First-principles data

Q: What does PBEsol ΔSCF on r²SCAN+rVV10 geometries give for a surface Hf atom (bonded to 6 O, and to N of the adsorbate; 1.1 Å below the adsorbate-free surface's top heavy atom; one of 2 alike) beside the adsorbed product of the step Hf(NMe2)3* → Hf(NMe2)2* + NMe2* (earlier: Hf(NMe2)4 dissociates at its bond to NMe2) on bare m-HfO$_2$(-111) surface (coverage 0.76 per nm²) (remark: its lab check passed, but had no case like this; the product may have lower forms; less sure for a transition metal in a compound)?
A: The ΔE$_B$(Hf 4f7/2) relative to the substrate line is -0.29 eV.